First-principles data

clean Ir(111) surface, band of the rock of CH3 bonded to Al (mixed with the Al-C stretch of CH3 bonded to Al; 2 modes per cell) at the reacting site before the step Cl* + AlMe2* → AlMe2Cl (earlier: AlMe2Cl monomer dissociates at its bond to Cl), 1.0 nm² supercell / PBEsol (remark: such values missed their lab check in r2SCAN+rVV10) / intensity-weighted band centre (harmonic) 639 cm^-1